N_O in a-Ga₂O₃, O site, pre-defect bonds to Ga of 1.86/1.86/1.91 Å, E_F = E_C, vs. ½N₂ and ½O₂; HISS (remark: a learned potential made the glass; not checked against measurements, and a related check on crystals missed; one site in one model); formation energy (charge -1) 2.92 eV
surface reaction RuO₂_ads → RuO_ads + O_ads on single-crystal Ru(10-15); r2SCAN+rVV10//rev-vdW-DF2 (remark: this method puts whole depositions too far uphill); reaction energy (each species adsorbed separately) -0.63 eV
the gas-phase dissociation V(NEtMe)⁻ → V⁻ + NEtMe; ωB97M-V//ωB97X-D3(BJ) (remark: not checked against measurements); dissociation energy at 0 K 2.95 eV
α-cristobalite SiO2(101) with 4.9 Si-H per nm², etch step (*O)3SiH + HF(g) + NH3(g) → (*O)3SiF + H2(g) + NH3(g) (HF replacing H, with NH3 as the proton's relay), 1.63 nm² surface cell; r2SCAN+rVV10 (remark: the saddle covers only a later part of the step; so low a frequency is only rough); lower bound on the transition state's imaginary frequency 43 cm-1
Si(100)-(2×1), with one Cl on each dimer atom, reaction SiHCl3 → SiHCl2* + Cl* (opening one of the surface's Si-Si bonds), 1.18 nm² cell, gas at 10 Pa; transition-state theory on optB88-vdW//r2SCAN+rVV10 (remark: r2SCAN+rVV10 missed its lab check on sticking probabilities; a higher saddle may lie on the way; an unconfirmed saddle; with estimated vibrations); log10 of the rate constant of the reaction from the adsorbed state in s⁻¹ (250 °C) -18.8
ZnInGaO₄ (No. 160), Li interstitial, ordered approximant, +1 charged defect, excl. free-carrier scattering, directional avg.; r2SCAN + T-matrix and Boltzmann transport (remark: this method missed its lab check on dopants that give free carriers; the defect's scattering is probably a little low; the real, disordered material conducts heat much less well); threshold defect concentration (lowering the lattice thermal conductivity at 300 K by 10%) 7.1e+19 cm⁻³
amorphous HfO2 with 6.7 OH per nm², reaction O-[C3H9Si]* + Hf(NEtMe)4 → O-Hf(NEtMe)3* + [C3H9Si]NEtMe (Hf(NEtMe)4 = tetrakis(ethylmethylamido)hafnium) at a full inhibitor layer of (dimethylamino)trimethylsilane (bound by SiMe3(NMe2) + H* → SiC3H9* + C2H7N; 2.5 per nm²), 1.19 nm² cell, gas at 10 Pa; transition-state theory on HSE06-D3(BJ)//r2SCAN+rVV10 (remark: not checked against measurements; one patch of a glass that a learned potential made; with estimated vibrations); log10 of the rate constant of the reaction from the adsorbed state in s⁻¹ (250 °C) -19.1
A15 Mo3Ge (Pm-3n); TASK (remark: not checked against measurements); Fermi surface area summed over both spins 32.5 Å⁻²; mean Fermi velocity 6.82 ×10⁵ m/s; density of states at the Fermi level 0.456 states/(eV atom)